Calculated properties

tetragonal Ti-Tc-Ru compound Ti2TcRu in P4/mmm | r2SCAN | density 8.39 g/cm³ | energy above competing phases 0 meV/atom | cohesive energy 6.18 eV/atom | states at Fermi level 0.67 per eV per atom
K2BH4 in P3m1 | r²SCAN+rVV10 | density 1.05 g/cm³ | energy above competing phases 38 meV/atom | cohesive energy 2.86 eV/atom | states at Fermi level 0.13 per eV per atom
cubic Pr-Pd-Bi compound PrPd2Bi in Fm-3m | PBEsol | density 11.02 g/cm³ | states at Fermi level 0.36 per eV per atom
trigonal LiSSi in P-3m1 | r²SCAN+rVV10 | density 2.01 g/cm³ | energy above competing phases 98 meV/atom | cohesive energy 4.08 eV/atom
NiRhH2 in R-3m | PBEsol | density 9.55 g/cm³ | states at Fermi level 0.61 per eV per atom
orthorhombic SrLuCuTe3 (strontium lutetium copper telluride) in Cmcm | r²SCAN+rVV10 | density 6.87 g/cm³ | energy above competing phases -15 meV/atom | cohesive energy 4.39 eV/atom
orthorhombic Zr2Pt3AgSb3 (zirconium platinum silver antimonide) in Imm2 | r²SCAN+rVV10 | density 10.66 g/cm³ | cohesive energy 5.48 eV/atom
tetragonal BrN4Rb in I4/mmm | r²SCAN+rVV10 | density 2.42 g/cm³ | energy above competing phases 59 meV/atom | cohesive energy 4.22 eV/atom
Sn2SiF8 in C2 | rev-vdW-DF2 | density 4.43 g/cm³
LaCu2 in P6/mmm | r2SCAN | density 7.13 g/cm³ | energy above competing phases -45 meV/atom | cohesive energy 4.10 eV/atom | states at Fermi level 0.58 per eV per atom
rutile-type silica | r²SCAN+D4 | density 4.30 g/cm³ | energy above competing phases 107 meV/atom [expt.: density 4.2874 g/cm³ (stishovite, 298 K, X-ray diffraction)]
orthorhombic CaLu2O4 (calcium lutetium oxide) in Pnma | r2SCAN | density 8.20 g/cm³ | energy above competing phases 32 meV/atom | cohesive energy 6.80 eV/atom [expt.: density 8.09 g/cm³ (CaFe2O4 type, single crystal, X-ray diffraction)]
tetragonal rubidium tetrafluoroborate in I41/amd | r²SCAN+rVV10 | density 2.93 g/cm³ | energy above competing phases 50 meV/atom | cohesive energy 5.02 eV/atom
SnSe in R-3m | HSE06+D3 | density 6.12 g/cm³ [expt.: SnSe (Pnma): density 6.179 g/cm³ (273 K)]
epsilon-gallium selenide | r²SCAN+D4 | density 5.01 g/cm³ | energy above competing phases -92 meV/atom [expt.: GaSe (hexagonal (lamellar)): density 5.01 g/cm³]
NbCuZn6 in Fm-3m | r2SCAN | density 7.84 g/cm³ | energy above competing phases 113 meV/atom | cohesive energy 2.43 eV/atom | states at Fermi level 0.40 per eV per atom
tetragonal thorium diarsenide | LDA | density 9.24 g/cm³ | states at Fermi level 0.34 per eV per atom
monoclinic calcium tantalum oxynitride in Cc | r2SCAN | density 7.07 g/cm³ | energy above competing phases 8 meV/atom | cohesive energy 6.77 eV/atom
Te7O12F4 in C2 | r²SCAN+rVV10 | density 5.56 g/cm³ | energy above competing phases 36 meV/atom | cohesive energy 3.76 eV/atom
SrCaZr2O6 in Pmn21 | r2SCAN | density 5.03 g/cm³ | energy above competing phases 9 meV/atom | cohesive energy 6.82 eV/atom
LiThSb in P4/nmm | r2SCAN | density 7.90 g/cm³ | energy above competing phases 21 meV/atom | cohesive energy 4.15 eV/atom | states at Fermi level 0.65 per eV per atom
rhombohedral rubidium lead fluoride in R3c | r²SCAN+rVV10 | density 5.84 g/cm³ | energy above competing phases 24 meV/atom | cohesive energy 4.03 eV/atom
ScSbO4 in I41md | r2SCAN | density 5.39 g/cm³ | cohesive energy 5.52 eV/atom
hexagonal La-Ni-Sn compound LaNiSn in P-6m2 | r2SCAN | density 7.30 g/cm³ | cohesive energy 4.55 eV/atom | states at Fermi level 0.776 per eV per atom